DFT results

TiMoN (P4/nmm) by HSE06 → calculated bandgap 0.00 eV
Ta₄SnC₂P (P6̄m2), (112̄0)-oriented surface, 8.1 Å film by r2SCAN → calculated bandgap 0.00 eV
Sr₂Pb₂SiGe (Pmn2₁) by HSE06 → calculated bandgap 0.00 eV
Ta₂W (I4/mmm), (001)-oriented surface, 14.6 Å film by HSE06 → calculated bandgap 0.00 eV
Ru₃GaAl₂ (Cmmm), (010)-oriented surface, 6.3 Å film by HSE03 → calculated bandgap 0.00 eV
Ru₂Co (P3̄m1), (0001)-oriented surface, 18.9 Å film by HISS → calculated bandgap 0.00 eV
Cs2PbO2 (P-1) by optB88-vdW → calculated bandgap 1.85 eV
ScPd₄Au (Cmmm), (100)-oriented surface, 4.0 Å film by r2SCAN → calculated bandgap 0.00 eV
YMoN₃ (Ama2), (100)-oriented surface, 7.4 Å film by HSE06 → calculated bandgap 2.81 eV
LaZnAl (C2/m) by HSE06 → calculated bandgap 0.00 eV
Nb₄SnC₂S (P6̄m2) by HSE06 → calculated bandgap 0.00 eV
perovskite SrHfS₃, (100)-oriented surface, 14.1 Å film by r2SCAN+D3(BJ)+SOC → calculated bandgap 2.01 eV
La₂Y₂Ge₂O (I4/mmm), (100)-oriented surface, 6.8 Å film by HISS → calculated bandgap 0.00 eV
Nb₄V₃MoCr₁₆ (P4̄3m) by PBEsol → calculated bandgap 0.00 eV
CsLiCdO₂ (P1̄), (010)-oriented surface, 11.2 Å film by HSEsol → calculated bandgap 2.57 eV
ZrCoNiSn (F4̄3m), (110)-oriented surface, 6.6 Å film by HSE06 → calculated bandgap 0.00 eV
W2Mo3S4Se6 (Cm), sheet, 1 layer by HSE12s → calculated bandgap 1.89 eV
RbGeVCl6 (P312), (11-20) surface, 9.8 Å film by LDA → calculated bandgap 0.00 eV
Ba₂CaS₃ (Immm), (001)-oriented surface, 13.0 Å film by GW (G₀W₀@r2SCAN) → calculated bandgap 3.92 eV
In₂GeTe₆ (C2/c), (100)-oriented surface, 12.4 Å film by vdW-DF2 → calculated bandgap 0.28 eV
Ba₈Cu₅AuZn₂ (Fmm2) by HSE06 → calculated bandgap 0.00 eV
CaZrP2 (R3m), (11-20) surface, 9.4 Å film by SOGGA → calculated bandgap 0.00 eV
Mg2Sn3O8 (C2/m) by HSE06 → calculated bandgap 4.20 eV
CaLaRh2Sn4 (P-1) by N12 → calculated bandgap 0.00 eV